An In atom (with a share of the trapped electrons; neighbours O at 2.14, 2.20, 2.20 and 2.47 Å; nearest metal Ga at 2.60 Å; 1.71 Å from the defect) at an O vacancy (charge 0; the missing O was bonded to 1 In and 2 Ga; nearest metals Ga at 1.5 Å, In at 1.7 Å, Ga at 2.5 Å, Zn at 3.3 Å and In at 3.4 Å) in a-InGaZnO$_{4}$ (low density, 5.53 g/cc) was studied in r²SCAN (remark: such values missed their lab check, which had only other elements; a learned potential made the glass), where its ¹¹⁵In quadrupole coupling C_Q (eQV_zz/h) equals 371 MHz and its η$_{Q}$ equals 0.30.